{"compound": "YPt₃Ge", "space_group": "P4mm, #99", "method": "rev-vdW-DF2", "average volume per atom [Å3/atom]": 19}
{"compound": "Pt", "space_group": "I4/mmm", "method": "DFT (PBEsol)", "DOS within ~0.2 eV of EF [states/eV per atom]": 1.091, "Fermi velocity averaged over the Fermi surface [10⁵ m/s]": 6.730, "directionally averaged bare plasma frequency [eV]": 10.13, "in-plane Drude plasma frequency [eV]": 9.896, "Drude plasma energy ħω_p along the c axis [eV]": 10.57, "bulk resistivity × MFP, directional mean [10⁻¹⁶ Ω m²]": 3.821, "experimental value": "Pt (Fm-3m): plasma energy = 6.6 eV (300 K, infrared Drude fit), plasma energy = 5.1 eV; Pt (fcc, Fm-3m): plasma energy = 5.15 eV (optical)"}